Crystal; Space group; System; Method; Remark; Result
cubic yttria; Ia-3, cubic; Au interstitial defect (Au(i)); DFT-HSE06; "a lower state may be missing; the carriers may be the host's own; the guest may have taken a host atom's site; a further charge may be stable; this method missed its lab check"; lowest stable charge -1 e
AlMe2(OiPr) adsorbed on bare amorphous InGaZnO4; -; molecular adsorption, coverage 0.86 nm⁻²; r2SCAN+rVV10; one small patch, and a learned potential made the glass; "net Bader charge on the adsorbate 0.13 e; vacuum level shift on adsorption -0.37 eV"
a-InGaO (In:Ga = 1:1); -; O atom (bonded to 2 In and 1 Ga at 1.83 to 2.20 Å), melt-quench model no. 2, without defects; LAK on r2SCAN geometries; "such values missed their lab check; a learned potential made the glass"; quadrupole coupling C_Q of ¹⁷O 4.33 MHz
Cu (copper); Fm-3m, cubic; substitutional S on the Cu site at the 1/2⟨110⟩ edge dislocation, Burgers vector b = 1/2⟨110⟩, ξ = ⟨112⟩, glide on (111), linear defect density of 1 per 8.7 Å; DFT-PBEsol; -; "distance from S to its nearest atom (at the core) 2.36 Å; Löwdin charge of S (at the core) -0.66 e; distance of its best site from the core's centre 3.7 Å; excess Voronoi volume of its best site in the clean core -2.4 %"
gas-phase dissociative electron attachment e⁻ + MoCp2(OMe)2 → MoCp(OMe)2 + Cp⁻; -; -; B2GP-PLYP-D3(BJ)//ωB97X-D3(BJ); not checked against measurements; thermochemical threshold energy at 0 K 0.87 eV
bare Co(0001); -; WF6 adsorbed, 0.84 nm² cell; rev-vdW-DF2//r2SCAN+rVV10; this method missed its lab check on desorption; molecular adsorption energy (negative if bound) -0.18 eV
amorphous multicomponent oxide with In, Ga and Zn cations in a mole ratio of 3:1:1; -; "In atom (neighbours O at 2.01, 2.04, 2.06 and 2.16 Å; nearest metal Ga at 3.13 Å; 2.31 Å from the defect) at an O vacancy (charge +1; the missing O was bonded to 2 In and 1 Ga; nearest metals In at 1.7 Å, Ga at 2.0 Å, In at 2.3 Å, In at 3.0 Å and In at 3.4 Å)"; DFT-r2SCAN; "a learned potential made the glass; it may ionize in a larger cell; this form is never the stable one in HSE06"; "net s spin on the atom (in its PAW sphere) 0.008 electrons; net p spin on the atom (in its PAW sphere) 0.005 electrons; net d spin on the atom (in its PAW sphere) 0.005 electrons"
amorphous multicomponent oxide with In, Ga and Zn cations in a mole ratio of 4:1:1; -; "In atom (bonded to 5 O; 3.96 Å from the defect) at interstitial H (charge -1; as H on metal; nearest metals In at 1.7 Å, In at 2.1 Å, In at 3.1 Å, Ga at 3.2 Å and Ga at 3.4 Å)"; DFT-r2SCAN; "such values missed their lab check, which had only other elements; a learned potential made the glass; usually not the lowest form at this charge"; "quadrupole coupling C_Q of ¹¹⁵In -224 MHz; field-gradient asymmetry η 0.48"